First-principles data

RPBE//rev-vdW-DF2 predicts that H2O(ad) on a Mo(110) slab preloaded with 2.3 acac ligands per nm² (1.75 nm² cell, acac: acetylacetonate) (remark: the same calculation in rev-vdW-DF2 missed its lab check on clean surfaces; the layer has a lower arrangement that the search missed; the clean surface's cell may differ in width) has a shift in adsorption energy vs. the clean surface (positive if weaker) of 0.00 eV.
optB88-vdW//rev-vdW-DF2 predicts that adsorbed CHOH on Rh(211) with preadsorbed CO at 9.4 per nm² (supercell area of 1.07 nm²) (remark: the same calculation in rev-vdW-DF2 missed its lab check on clean surfaces; an adsorbed state may be short-lived) has a shift in adsorption energy vs. the clean surface (positive if weaker) of 0.53 eV.